Crystal & Case & Method & Remark & Change in formation energy at +2% biaxial strain in the (001) plane in the most favourable orientation (charge 0) [meV] \\
\hline
c-silicon & Y at an interstitial site, in its lowest form at each charge & HSE06 & the spin is unsure; a charge isn't stable at this strain & -299 \\